PbAl$_2$S$_4$ (I422) / r²SCAN / electronic permittivity by r2SCAN: 6.18
AgCd$_2$AlS$_4$ (I$\bar{4}$2m) / r²SCAN / electronic permittivity by r2SCAN: 5.34